When Rb3VSe4 (space group I-43m) is calculated with PET-OMat-S (machine-learned potential) (remark: doubtful: the cell is unstable against strain in DFT), the elastic constant C11 is 31.56 GPa, the elastic constant C12 is 4.22 GPa and the elastic constant C44 is -2.41 GPa.
When TiWGe (space group P4/nmm) is calculated with GGA-PBEsol (remark: doubtful: the cell is unstable against strain in DFT), the elastic constant C11 is 196.2 GPa, the elastic constant C12 is 229.9 GPa, the elastic constant C13 is 153.3 GPa, the elastic constant C33 is 330.8 GPa and the elastic constant C44 is -70.53 GPa.
When InAl2Sn (space group Fm-3m, no. 225) is calculated with GGA-PBEsol, the elastic constant C11 is 47.95 GPa, the elastic constant C12 is 60.65 GPa, the elastic constant C44 is 13.99 GPa, the Drude plasma energy (mean over directions) is 11.44 eV and the resistivity times mean free path, ρλ (mean over directions) is 5.801 10⁻¹⁶ Ω m².
When BaMgIn2 (space group Fm-3m, no. 225) is calculated with optPBE-vdW, the elastic constant C11 is 42.83 GPa, the elastic constant C12 is 20.50 GPa and the elastic constant C44 is -6.53 GPa.
When NbRhCu (space group I4mm) is calculated with GGA-PBEsol (remark: doubtful: the cell is unstable against strain in DFT), the elastic constant C11 is 186.3 GPa, the elastic constant C12 is 258.9 GPa, the elastic constant C13 is 161.6 GPa, the elastic constant C33 is 358.7 GPa and the elastic constant C44 is 79.25 GPa.
We ran MACE-MPA-0+D3(BJ) (machine-learned potential) on Cs4ZnAs2 (space group R-3m) and found that its elastic constant C11 is 17.78 GPa, its elastic constant C12 is 5.41 GPa, its elastic constant C13 is 7.69 GPa, its elastic constant C33 is 24.57 GPa and its elastic constant C44 is -5.63 GPa.
We ran GGA-PBEsol on Ag6P2O6SeS (space group R3, no. 146) (remark: doubtful: the cell is unstable against strain in DFT) and found that its elastic constant C11 is 58.77 GPa, its elastic constant C12 is 29.21 GPa, its elastic constant C13 is 18.47 GPa, its elastic constant C33 is 46.73 GPa and its elastic constant C44 is -1.20 GPa.
When CsSrAlI6 (space group P312, no. 149) is calculated with PET-OMAD-S (machine-learned potential), the elastic constant C11 is 15.64 GPa, the elastic constant C12 is 11.55 GPa, the elastic constant C13 is 5.11 GPa, the elastic constant C33 is 17.49 GPa and the elastic constant C44 is 3.11 GPa.
We ran PET-OMat-S (machine-learned potential) on RbTaF3 (space group Pm-3m) and found that its elastic constant C11 is 123.5 GPa, its elastic constant C12 is 30.61 GPa, its elastic constant C44 is -3.09 GPa and its highest zone-centre vibration of the computed cell is 374.6 cm⁻¹.
When SrCAs2 (space group R-3m, no. 166) is calculated with PET-OMAD-S (machine-learned potential), the elastic constant C11 is 29.94 GPa, the elastic constant C12 is 24.74 GPa, the elastic constant C13 is 23.90 GPa, the elastic constant C33 is 42.93 GPa and the elastic constant C44 is -0.78 GPa.
We ran SevenNet-l3i5 (machine-learned potential) on LiScPtSi (space group F-43m, no. 216) and found that its elastic constant C11 is 113.1 GPa, its elastic constant C12 is 113.9 GPa and its elastic constant C44 is 58.37 GPa.
We ran MACE-MPA-0 (machine-learned potential) on ZnTiIrGa (space group F-43m, no. 216) (remark: doubtful: the cell is unstable against strain in DFT) and found that its elastic constant C11 is 172.4 GPa, its elastic constant C12 is 178.0 GPa and its elastic constant C44 is 79.77 GPa.
We ran PET-MAD-S 1.6 (machine-learned potential) on KTaF6 (space group Fm-3m) and found that its elastic constant C11 is 47.51 GPa, its elastic constant C12 is 0.99 GPa and its elastic constant C44 is -2.38 GPa.
We ran GGA-PBEsol on MnGa2 (space group P6/mmm, no. 191) (remark: doubtful: the cell is unstable against strain in DFT) and found that its elastic constant C11 is 96.56 GPa, its elastic constant C12 is 118.0 GPa, its elastic constant C13 is 52.14 GPa, its elastic constant C33 is 124.1 GPa and its elastic constant C44 is -15.44 GPa.
We ran GGA-PBEsol on Nb3Ru2Cu (space group P4/mmm, no. 123) (remark: doubtful: the cell is unstable against strain in DFT) and found that its elastic constant C11 is 178.6 GPa, its elastic constant C12 is 303.0 GPa, its elastic constant C13 is 197.6 GPa, its elastic constant C33 is 296.4 GPa and its elastic constant C44 is 75.41 GPa.
When CaIn2Ga2 (space group P-3m1) is calculated with PET-OMAD-S (machine-learned potential) (remark: doubtful: the cell is unstable against strain in DFT), the elastic constant C11 is 89.08 GPa, the elastic constant C12 is 24.56 GPa, the elastic constant C13 is 30.78 GPa, the elastic constant C33 is 45.80 GPa and the elastic constant C44 is -38.51 GPa.